DFT results

Formula  Case  Theory  Remark  In-Cl distance at the transition state (a bond that the reaction forms) [Å]  Chlorine–hydrogen separation in the transition state for the bond that breaks [angstrom]
InGaZnO4 (amorphous, clean surface)  etch step *InCl + HCl(g) → *InCl-Cl + H (on 1 O) (HCl splitting its H-Cl bond; once the site has reacted with 1 HCl), at a site with one In that starts bonded to O at 1.96, O at 2.01, O at 2.13 and O at 2.22 Å, 1.16 nm² cell  r²SCAN+rVV10  one patch of a glass that a learned potential made; the reference surface relaxed to a lower form; the saddle may be that of another motion; the site starts with other ligands than the equation's  2.89  1.28